First-principles data

formula  symmetry  case  method  surface energy [J m-2]
Pd4Se  P-421c  (001) surface, 5.6 Å film  PET-OMAD-S (machine-learned potential)  1.17
Si5C3Ge2  C2  (100) surface, 11.4 Å film  PET-OMAD-S (machine-learned potential)  1.84